At the PBE+D3(BJ) level, AlInO$_{3}$ in R3m, #160 shows a density of 5.701 g/cm³, a mean distance to the nearest neighbour of 1.945 Å, a lattice constant a of 3.257 Å, a lattice constant c of 18.05 Å and a mean distance from the O site to its first shell of neighbours of 1.969 Å.

At the PBEsol level, In3AlP3As in Amm2 shows a density of 4.540 g/cm³, a mean distance to the nearest neighbour of 2.451 Å, a lattice constant a of 8.236 Å, a lattice constant b of 8.243 Å and a lattice constant c of 11.62 Å.